hybrid DFT (HSE06) gives a gold–sulfur defect pair (Au_{Si}–S_{Si}) in c-Si (charge 0, spin 1/2, about Cs symmetry, nucleus: Si with 4 Si at 2.35 to 2.36 Å, 5.86 Å from the atom with the most spin, mean of 2 alike) (remark: the isotropic part lacks core polarization) a principal ²⁹Si hyperfine value (smallest in size) of -8.69 MHz, a principal ²⁹Si hyperfine value (middle in size) of -8.93 MHz and a principal ²⁹Si hyperfine value (largest in size) of -14.5 MHz.
hybrid DFT (HSE06) gives a germanium–hafnium defect pair (Ge_{Si}–Hf_{Si}) in beta-Si3N4 (charge -1, spin 1/2, about C1 symmetry, nucleus: Si with 4 N at 1.65 to 1.75 Å, 3.06 Å from the atom with the most spin) (remark: this charge is never the stable one; the isotropic part lacks core polarization) a principal ²⁹Si hyperfine value (smallest in size) of -58.0 MHz, a principal ²⁹Si hyperfine value (middle in size) of -58.3 MHz and a principal ²⁹Si hyperfine value (largest in size) of -67.0 MHz.
hybrid DFT (HSE06) predicts that Cl on C's site next to P on Si's site in 4H-SiC [P63mc] (4H polytype, charge -1, spin 1/2, on the hexagonal site of C and the quasi-cubic site of Si, about C1 symmetry, nucleus: Si with 3 C at 1.83 to 1.84 Å and 1 Cl at 2.41 Å, with the most spin) (remark: the isotropic part lacks core polarization) has a principal ²⁹Si hyperfine value (smallest in size) of -48.3 MHz, a principal ²⁹Si hyperfine value (middle in size) of -48.5 MHz and a principal ²⁹Si hyperfine value (largest in size) of -170 MHz.
hybrid DFT (HSE06) predicts that the zirconium vacancy (V_{Zr}) in tetragonal ZrSiO4 [I4_1/amd] (charge -1, spin 1/2, about C1 symmetry, nucleus: Si with 4 O at 1.58 to 1.66 Å, 3.25 Å from the atom with the most spin) (remark: this charge is never the stable one; the state is in doubt; the isotropic part lacks core polarization) has a principal ²⁹Si hyperfine value (smallest in size) of -0.04 MHz, a principal ²⁹Si hyperfine value (middle in size) of 0.98 MHz and a principal ²⁹Si hyperfine value (largest in size) of 1.09 MHz.
hybrid DFT (HSE06) gives manganese incorporated on the silicon sublattice (Mn_{Si}) in sinoite (Si2N2O) (charge 0, spin 3/2, about C1 symmetry, nucleus: Si with 1 O at 1.62 Å and 3 N at 1.70 to 1.73 Å, 3.02 Å from the atom with the most spin) (remark: the isotropic part lacks core polarization) a principal ²⁹Si hyperfine value (smallest in size) of -5.56 MHz, a principal ²⁹Si hyperfine value (middle in size) of -6.25 MHz and a principal ²⁹Si hyperfine value (largest in size) of -8.15 MHz.
hybrid DFT (HSE06) gives manganese incorporated on the silicon sublattice (Mn_{Si}) in zinc blende SiGe (an ordered alloy, charge -1, spin 2, about Cs symmetry, nucleus: Si with 4 Ge at 2.39 to 2.41 Å, 3.94 Å from the atom with the most spin, mean of 2 alike) (remark: may be spin-contaminated; the isotropic part lacks core polarization) a principal ²⁹Si hyperfine value (smallest in size) of -3.59 MHz, a principal ²⁹Si hyperfine value (middle in size) of -4.11 MHz and a principal ²⁹Si hyperfine value (largest in size) of -4.61 MHz.
hybrid DFT (HSE06) gives an oxygen–silicon defect pair (O_{P}–Si_{Ga}) in 3C-GaP (charge +1, spin 1/2, about Cs symmetry, nucleus: Si with 1 O at 1.64 Å and 3 P at 2.27 to 2.34 Å, part of the defect, 3.9 Å from the atom with the most spin) (remark: this charge is never the stable one; the isotropic part lacks core polarization) a principal ²⁹Si hyperfine value (smallest in size) of -8.82 MHz, a principal ²⁹Si hyperfine value (middle in size) of -8.99 MHz and a principal ²⁹Si hyperfine value (largest in size) of -16.0 MHz.
hybrid DFT (HSE06) predicts that C on Si's site next to S on O's site in α-quartz SiO2 [P3221] (charge -1, spin 1/2, about C1 symmetry, nucleus: Si with 4 O at 1.60 to 1.62 Å, 2.71 Å from the atom with the most spin) (remark: a lower, rearranged state exists; the isotropic part lacks core polarization) has a principal ²⁹Si hyperfine value (smallest in size) of -6.98 MHz, a principal ²⁹Si hyperfine value (middle in size) of -7.06 MHz and a principal ²⁹Si hyperfine value (largest in size) of -12.7 MHz.
hybrid DFT (HSE06) predicts that a silicon–vacancy defect pair (Si_{Ga}–V_{Ga}) in zinc blende GaAs [F-43m] (charge -1, spin 1/2, about C1 symmetry, nucleus: Si with 4 As at 2.35 to 2.41 Å, part of the defect, 4.67 Å from the atom with the most spin) (remark: the isotropic part lacks core polarization) has a principal ²⁹Si hyperfine value (smallest in size) of 2.54 MHz, a principal ²⁹Si hyperfine value (middle in size) of 2.83 MHz and a principal ²⁹Si hyperfine value (largest in size) of 3.15 MHz.
hybrid DFT (HSE06) predicts that a fluorine–titanium defect pair (F_{O}–Ti_{Hf}) in tetragonal HfSiO4 [I4_1/amd] (charge 0, spin 1/2, about Cs symmetry, nucleus: Si with 4 O at 1.62 to 1.63 Å, 3.45 Å from the atom with the most spin) (remark: the isotropic part lacks core polarization) has a principal ²⁹Si hyperfine value (smallest in size) of -4.77 MHz, a principal ²⁹Si hyperfine value (middle in size) of -4.86 MHz and a principal ²⁹Si hyperfine value (largest in size) of -6.83 MHz.
hybrid DFT (HSE06) gives a silicon–vacancy defect pair (Si_{C}–V_{C}) in diamond (C) (charge 0, spin 1, about D3d symmetry, nucleus: Si with 6 C at 1.98 to 1.99 Å, part of the defect, 1.98 Å from the atom with the most spin) (remark: the isotropic part lacks core polarization) a principal ²⁹Si hyperfine value (smallest in size) of 91.6 MHz, a principal ²⁹Si hyperfine value (middle in size) of 96.6 MHz and a principal ²⁹Si hyperfine value (largest in size) of 96.6 MHz.